r²SCAN predicts that ZnAuNi2 (P4/mmm, no. 123) has an average volume per atom of 12.8 Å³ per atom.

MACE-MPA-0 (machine-learned potential) predicts that an arsenic dopant on an antimony site (As_Sb) in AlHf4C2Sb (P-6m2, no. 187) (1 in 4) has a substitutional energy of -0.59 eV.